* Zr3Ir2AuZn3 (space group P-62m): r²SCAN shear modulus G 59.3 GPa, elastic modulus (E) 158 GPa, Poisson's coefficient ν 0.33, mass density 11.2 g/cm^3, B 154 GPa, universal anisotropy index A^U 0.76
* LaRhIrGa2 (space group P4/nmm): r²SCAN Drude plasma energy ħΩ_p 3.72 eV, RMS Fermi velocity 4.77 ×10⁵ m/s, ρλ 17.8 ×10⁻¹⁶ Ω m², minimum plasma frequency 2.71 eV, ω_p,max 4.13 eV, resistivity scaling figure of merit ρλ for the best axis 14.5 ×10⁻¹⁶ Ω m²
* BiMnOsO6 (space group P42nm): r2SCAN+U nearest-neighbour Os–O distance 1.89 angstrom, nearest-neighbour Mn–O distance 2.10 angstrom, nearest-neighbour Bi–O distance 2.20 angstrom
* Ba2CaNi3F12 (space group R-3m): r2SCAN+U paramagnetic Curie temperature θ_p -39 K
* Mo2TeSe2S (space group P3m1): r2SCAN+rVV10 bulk modulus B 50 GPa
* C22H26F4I2N4O2 (space group P-1): r2SCAN+rVV10 computed E_g^dir 3.35 eV, computed band gap including spin-orbit coupling 3.06 eV
* LaWN3 (space group R3m): r²SCAN formation enthalpy -1.20 eV/atom
* Na3In2CrO6 (space group C2/m): HSE computed band-gap energy 3.77 eV
* Sr2AlWO6 (space group I4/mmm): r2SCAN+U bulk modulus divided by modulus of rigidity 2.05, longitudinal speed of sound 6.73 km/s, transverse sound velocity 3.66 km/s, average elastic wave velocity v_m 4.08 km/s, Debye characteristic temperature 535 K, minimum lattice thermal conductivity 1.5 W/mK
* CaMgCu2Ga2 (space group P-3m1): r²SCAN elastic constant C11 159 GPa, elastic constant C12 48.3 GPa, elastic constant C13 26.4 GPa, elastic constant C33 105 GPa, elastic constant C44 30.8 GPa, elastic constant C14 7.6 GPa
* Ra2ZnP2 (space group Ibam): r2SCAN+rVV10 formation enthalpy -0.98 eV/atom
* Ir8PdZnB6 (space group Pmmm): r²SCAN L* value 73, CIELAB a* 2, color parameter b* -1, chroma C* 2